Calculated properties

Calculations on the W-doped (11-24)[1-100] symmetric tilt GB in hcp Ru (solute coverage of one atom per 0.65 nm²) with GGA-PBEsol (remark: the same calculation in r2SCAN missed its lab check) yield an E_seg,min (from a bulk Ru substitutional site, negative if bound) of -0.13 eV.